According to r2SCAN on HSE06 geometries, Zr on Si's site next to interstitial H in α-quartz SiO2 (P3221) (charge 0, spin 1/2, about C1 symmetry, nucleus: O with 1 H at 0.98 Å, 1 Si at 1.67 Å and 1 Zr at 2.19 Å, 2.19 Å from the atom with the most spin) (remark: this charge is never the stable one) has a ¹⁷O quadrupolar coupling constant CQ of -6.89 MHz and an integrated spin magnetization in the atom's Voronoi volume of 0.069 electrons.

According to r2SCAN on HSE06 geometries, N on O's site next to N on O's site in monoclinic HfO2 (P21/c) (charge -1, spin 1/2, on the O site with 4 Hf at a mean 2.20 Å and the O site with 4 Hf at a mean 2.20 Å, about Ci symmetry, nucleus: O with 3 Hf at 2.04 to 2.12 Å, 4.29 Å from the atom with the most spin, mean of 2 alike) (remark: this charge is never the stable one) has a ¹⁷O quadrupolar coupling constant CQ of -0.70 MHz and an integrated spin magnetization in the atom's Voronoi volume of 0.005 electrons.